Calculated properties

We ran DFT-PBEsol on Co substituting for Ni in Hf3PdNi2Al3 (space group P-62m) (25% Co) and found that its N(E) within ~0.4 eV of EF is 0.463 states/eV per atom. We ran DFT-PBEsol on a (010)-oriented surface of hafnium zirconium nitride HfZr₂N (space group Immm, #71) (4.4 Å film) and found that its E_surf is 1.78 J/m². We ran DFT-PBEsol on the (11-20) surface of Ti2SnN (space group P63/mmc) (4.7 Å film) and found that its N(E) within ~0.2 eV of EF is 0.813 states/eV per atom. We ran PET-OMat-S (machine-learned potential) on Cr substituting for Cd in Cu2CdSiS4 (space group Pmn21) (1 in 4) and found that its energy of substitution is 0.82 eV. We ran SOGGA on an ultrathin sheet of CoC₄N₂H₈O₄ (space group C2/m, #12) (1 layer) (remark: doubtful: it includes the strain energy of another functional's geometry) and found that its ΔHf is -0.53 eV per atom. When rock-salt InAs(110) (8.0 Å film) is calculated with r2SCAN+SOC, the N(E) within ~0.2 eV of EF is 0.341 states/eV per atom. When the indium aluminum arsenide InAl₅As₆ (space group C2, #5) is calculated with HSEsol, the theoretical band-gap energy is 2.02 eV. We ran hybrid DFT (HSE06) on Cd2SnGeP4 (space group I-4) and found that its theoretical minimum vertical band gap is 1.432 eV. We ran DFT (r2SCAN) on a (10-11)-oriented surface of Mo-Pd compound MoPd₄ (space group R-3m, #166) (9.5 Å film) and found that its work function Φ is 4.68 eV. We ran DFT (r2SCAN) on the francium aluminum germanide FrAlGe (space group P4/nmm, #129) and found that its average volume per atom is 31.7 Å^3/atom. We ran DFT (r2SCAN) on Y8FeSb3Te2Se2 (space group C2/m) and found that its N(E) within ~0.4 eV of EF is 0.499 states/eV per atom and its alloy formation enthalpy from the R-3m parent compounds Y₈FeSb₃Te₄ and Y₈FeSb₃Se₄ is -9.739 meV per atom. When the (100) surface of ScNiAlN (space group P4/nmm) (9.9 Å film) is calculated with hybrid DFT (HSE06), the theoretical band-gap energy is 0.00 eV. We ran HSE12s on the Hf-Ti-Pd-Al compound HfTiPd₄Al₂ (space group P-6m2, #187) and found that its N(E) within ~0.4 eV of EF is 0.469 states/eV per atom. As measured, Zr (α (hcp), P63/mmc) has a mean surface energy of 1.9 J/m². When Zr(110) (space group Fm-3m, #225) (14.2 Å film) is calculated with r2SCAN+rVV10 (remark: doubtful: it includes the strain energy of another functional's geometry), the E_surf is 1.92 J/m². We ran DFT-PBEsol on a (110)-oriented surface of Ca-Nb-Rh compound CaNbRh₂ (space group P4/mmm, #123) (11.1 Å film) and found that its work function Φ is 3.59 eV. When Sr2GeAs2 (space group P21/c) is calculated with DFT-PBEsol (remark: doubtful), the n at 589 nm is 3.843.